First-principles data

- slab model of the orthorhombic Pca21 ZrO2 (001) surface (free-standing, 6 cation layers), polar axis c, 1 by 2 cell, positive face plus 2 OH⁻, negative face plus 2 H⁺, La for Zr (1) and F for O (1) per 53 Å² cell, middle-layer dopants: r²SCAN+rVV10 (remark: not checked against measurements) minimum La–F distance 3.20 angstrom, avg. bond-vector change (far from dopants) 0.13 angstrom